Compound, Space group, Theory, Result
SnSe2, P2_1/c, "a photodiode's simulation (drift-diffusion, with HSE06's gap and AMSET on r2SCAN's bands)", photodiode 3 dB bandwidth 8.60 GHz; product of 3 dB bandwidth and QE 8.60 GHz; saturation current density J_sat 569.7 A/cm²; quantum efficiency at a wavelength of 213 nm 100 %
ordered Mg0.2Zn0.8S, P3m1, r2SCAN, "lattice thermal conductivity along the a axis at 300 K from the Boltzmann transport equation with r2SCAN 22.96 W/m·K; lattice contribution to the thermal conductivity along b at 300 K (Boltzmann transport, r2SCAN meta-GGA) 22.96 W/m·K; lattice thermal conductivity along the c axis at 300 K (BTE, r2SCAN) 13.07 W/m·K; phonon mean-free-path at a normalised accumulated thermal conductivity of 0.5 at 300 K (Peierls–Boltzmann equation, r²SCAN) 245.8 nm; isotopically pure average lattice thermal conductivity at 300 K (r2SCAN, BTE) 20.64 W/m·K; four-phonon contribution to the total scattering rate of heat-carrying phonons at 300 K (BTE, r2SCAN) 11.5 %"
Ti3Mo3B4, Amm2, r2SCAN, E_f -0.71 eV atom⁻¹
Pd3Te2, Cmcm, "r2SCAN, from the optical spectrum", Drude plasma frequency 4.85 eV
Cs2MnSnTe4, Fddd, r2SCAN+rVV10, computed band gap 1.16 eV
PbZn2SiN4, Pmn21, Boltzmann equation in the hybrid HSE06, "relative weight of the Wigner coherence term in κ_lat at 300 K (BTE with the HSE06 hybrid functional) 0.43 %; max-to-min anisotropy ratio of the phonon thermal conductivity at 300 K from HSE06 BTE calculations 1.28; κL along the lowest-κ direction at 300 K (HSE06, BTE) 25.42 W/m·K; mean relative phonon linewidth at 300 K (BTE, HSE06) 0.76 %; orientation-averaged phonon thermal conductivity at 300 K calculated with the HSE06 hybrid functional 29.6 W/m·K"
Ti4ZnBi2, I4/mcm, r2SCAN+rVV10, cell volume per atom 19.9 Å3/atom
SrCu4As2, R-3m, r2SCAN, transport spin polarization (negative if minority spins dominate) 0.00 %; minimum plasma energy ħω_p over all directions 2.58 eV; intraband plasma frequency maximised over crystal directions 2.88 eV; ρλ 35.0 10⁻¹⁶ Ω m²; ρλ along the best axis 32.8 10⁻¹⁶ Ω m²; ρ0λ along the worst transport axis 40.5 10⁻¹⁶ Ω m²
GaCrO3, R-3, HSEsol, computed Eg (direct) 5.08 eV; density ρ 5.99 g/cm3; signed distance to the hull of all other phases (positive above) 11 meV per atom
Hf4NbN5, I4/m, r2SCAN, density ρ 12.72 g/cm3; signed distance to the hull of all other phases (positive above) 47 meV per atom; cohesive energy 7.34 eV atom⁻¹; electronic density of states at the Fermi level N(EF) 0.22 per eV per atom
Zn3MnS4, P3m1, r2SCAN+U, density ρ 3.89 g/cm3; signed distance to the hull of all other phases (positive above) 11 meV per atom
ordered Mg0.2Cd0.8Te, I-4m2, HSE06, computed band gap 1.79 eV